Compound & Space group & Functional & Remark & Energy of mixing from PdF3 and PtF3 in the P321 structure [meV/atom] \\
\hline
trigonal Pd2PtF9 & P321, No. 150 & PBEsol & doubtful: the cell and its end members may not have kept one structure & -17.42 \\
trigonal PdPt2F9 & P321, No. 150 & r2SCAN-L & doubtful: it includes the strain energy of another functional's geometry & -55.82 \\